{"compound": "GeSi2N4", "space_group": "No. 11", "method": "GLLB-SC", "calculated E_g [eV]": 5.43}